DFT results

[rSCAN] P2Se (space group #11), -1.5% (001) biaxial strain: calculated minimum direct band gap = 0.668 eV
[GGA-PBEsol] MgBi2HfO6 (space group R3), +4.5% shear strain between [11-20] and [0001] (remark: without LO-TO splitting): highest Γ-point phonon frequency = 679 cm⁻¹
[HSEsol] ZrGa2Ge (space group #139): density of electronic states g(E) within roughly 0.2 eV on either side of the Fermi level = 0.452 states/eV per atom, average Fermi velocity = 5.860 10⁵ m/s
[HLE16] Na3TeF (space group Pm-3m), at 4 GPa: mean electronic dielectric constant ε_∞ = 3.262, directionally averaged long-wavelength refractive index = 1.806, n_e − n_o = 0.000
[LDA] CaMgGe (space group F-43m): orientationally averaged effective hole mass (harmonic average) = 1.073 mₑ
[PET-MAD-S 1.6 (machine-learned potential)] ZnCdSSe (space group #8), -0.5% (001) biaxial strain: V/N = 23.9 Å³ per atom
[GGA-PBEsol] Ni2PtFe (space group #123): total magnetic moment per atom = 1.18 μB per atom
[LDA] ZnIn3PTe2Se2 (space group #1): effective mass of electrons = 0.08 mₑ